Mn3RhPt4 (space group Cmmm) | r2SCAN meta-GGA | Rh magnetic moment 0.41 Bohr magnetons
Fr2NaUCl6 (space group Fm-3m) | r2SCAN+U | U magnetic moment 2.71 Bohr magnetons
BaMnV2O8 (space group C2/m) | r2SCAN+U | Mn magnetic moment 2.55 Bohr magnetons | V magnetic moment 0.04 Bohr magnetons
Zr3PtAl3Si2 (space group P-62m) | r2SCAN meta-GGA | Zr magnetic moment 0.18 Bohr magnetons | Pt magnetic moment 0.04 Bohr magnetons
BaInO3 (space group Pm-3m) | r2SCAN meta-GGA | In magnetic moment 0.03 Bohr magnetons | O magnetic moment 0.33 Bohr magnetons
Li2FePd3O8 (space group R-3m) | r2SCAN meta-GGA | Fe magnetic moment 3.89 Bohr magnetons | Pd magnetic moment -0.18 Bohr magnetons
CoPd2Au (space group R-3m) | r2SCAN meta-GGA | Co magnetic moment 2.27 Bohr magnetons | Pd magnetic moment 0.24 Bohr magnetons
K3TlU2Se6 (space group C2/m) | r2SCAN+rVV10 | U magnetic moment 1.97 Bohr magnetons